DFT results

[MS-PBEl] LaY4 (I4/m): ΔE_f = 0.04 eV per atom
[DFT-LDA] Sn3Cu2AgS8 (R-3m) (remark: doubtful: it includes the strain energy of another functional's geometry): ΔE_f = -0.41 eV per atom
[HSE] Na4C4P3N (Amm2): ΔE_f = 0.44 eV per atom
[r2SCAN+rVV10] Na2PbBr4 (C2/m) (remark: doubtful: it includes the strain energy of another functional's geometry): ΔE_f = -1.57 eV per atom